Crystal, Symmetry, Functional, Result
C16H10HgN4O2, P-1, r²SCAN+rVV10, electron effective mass 1.10 m_e
Cs2BaIn2Br6 (cesium barium indium bromide), C2/m, HSE, calculated band gap 3.25 eV
HO6P2Rb, C2/c, r²SCAN, mean Bader basin volume (Rb) 27.6 Å³; mean Bader basin volume (H) 1.1 Å³; mean Bader basin volume (P) 3.0 Å³; mean Bader basin volume (O) 17.4 Å³
intermetallic Ta2W3Mo, Cmmm, r²SCAN, states at Fermi level with spin-orbit coupling 0.39 per eV per atom